We ran r2SCAN+rVV10 on a Cl atom (bonded to Ga; accepting 2 H bonds from O) of intact adsorbed GaMe2Cl on α-cristobalite SiO2(101) with 4.9 single silanols per nm² (coverage 0.61 per nm²) and found that its bond length Cl-Ga is 2.28 Å, its shortest hydrogen-bond length from H to its acceptor (accepted from O) is 2.21 Å and its height above the adsorbate-free surface's top heavy atom is 1.6 Å.